Q: What does PBEsol on HSE06 geometries give for B_N–H_i in h-boron nitride (#194) (at the measured lattice, charge 0, spin 1/2, about Cs symmetry, nucleus: B with 2 N at 1.43 to 1.44 Å and 1 B at 1.59 Å, 1.59 Å from the atom with the most spin, mean of 2 alike)?
A: The isotropic hyperfine parameter a for ¹¹B is -10.8 MHz, the axial part b of the boron-11 hyperfine tensor (where A∥ = a + 2b) is 3.25 MHz, the e²qQ/h for ¹¹B is 4.23 MHz and the ∫(ρ↑ − ρ↓) dV over the atom's Voronoi cell is 0.031 electrons.